La$_{2}$TaN$_{3}$O(100) slab (space group Immm), film thickness 4.0 Å by r²SCAN -> ionization potential (IP) 3.00 eV
Cs2NaTiBr6, (110) film, about 8 Å thick, with Cl for the outermost Br by PBEsol -> ionization potential (IP) 3.86 eV
MgCd$_{2}$Se$_{3}$(10-10) slab (space group P-3m1), film thickness 10.3 Å by N12-SX -> ionization potential (IP) 5.21 eV
AsP$_{3}$ (space group Cm), sheet, 4 layers thick by LDA (remark: doubtful) -> ionization potential (IP) 5.47 eV
WMoTe4 (space group Cmm2), sheet, 1 layer by HSE06 -> ionization potential (IP) 5.10 eV
Cs$_{2}$TeO$_{2}$F$_{4}$(010) slab (space group C2/m), film thickness 12.5 Å by r²SCAN -> ionization potential (IP) 6.33 eV
ZnAlPS(11-20) slab (space group R3m), film thickness 13.4 Å by PBEsol -> ionization potential (IP) 5.83 eV
BSe (space group R-3m), sheet, 4 layers by HSE12 -> ionization potential (IP) 5.70 eV
CaCuSb (space group P63/mmc), (11-20) surface, 4.4 Å film by HSE06 (remark: doubtful: this k-mesh is coarse for a metal) -> ionization potential (IP) 4.44 eV
B1 lead(II) sulfide(110) slab, film thickness 12.5 Å by r²SCAN -> ionization potential (IP) 4.69 eV; vs measured: PbS (Fm-3m): ionisation energy 5 eV (photoemission threshold)
RbY2TlS4 (space group P-6m2), (11-20) surface, 10.0 Å film by GAM -> ionization potential (IP) 4.22 eV
Al2GeS (space group I-42d), (110) surface, 7.9 Å film by PBEsol -> ionization potential (IP) 5.00 eV
Th$_{2}$S$_{2}$SeH$_{2}$, sheet by PBEsol+SOC -> ionization potential (IP) 7.05 eV
CoAlCl$_{6}$, $\mathrm{Ge_{Co}}$ defect in a sheet, substituted fraction x = 1/4 by LDA -> ionization potential (IP) 6.77 eV
dibarium silicide (Ba$_{2}$Si) (space group Pnma), (001)-oriented surface, film thickness 10.0 Å by vdW-DF3-opt1 -> ionization potential (IP) 2.31 eV
CuIn$_{2}$AsSe$_{2}$(100) slab (space group I-4m2), film thickness 4.2 Å by PBEsol -> ionization potential (IP) 4.82 eV
KAg$_{2}$SbSe$_{4}$(100) slab (space group I-42m), film thickness 10.5 Å by PBEsol -> ionization potential (IP) 4.75 eV
Fr$_{2}$SnI$_{4}$, (100) film, thickness ≈ 9 Å, indices referred to the ordered cell by r²SCAN -> ionization potential (IP) 4.64 eV
stannite copper cadmium germanium sulfide(100) slab, film thickness 5.5 Å by HSE06 -> ionization potential (IP) 6.17 eV
PbSn$_{4}$Se$_{5}$(100) slab (space group C2/m), film thickness 18.3 Å by HSE06 (remark: doubtful: the cells may differ in a second way, such as a distortion that only some of them made, so their differences needn't come from the stated change) -> ionization potential (IP) 4.70 eV
Bi$_{2}$SSe$_{2}$(001) slab (space group Pnma), film thickness 5.8 Å by MS0 -> ionization potential (IP) 5.29 eV
Y$_{2}$NiF$_{8}$(110) slab (space group C2/m), film thickness 11.0 Å by HSE03 -> ionization potential (IP) 7.63 eV
Ca$_{2}$AsI(11-20) slab (space group R-3m), film thickness 10.8 Å by r²SCAN -> ionization potential (IP) 3.92 eV
Ge2SeTe (space group P21/m), sheet, 1 layer by rev-vdW-DF2 -> ionization potential (IP) 4.48 eV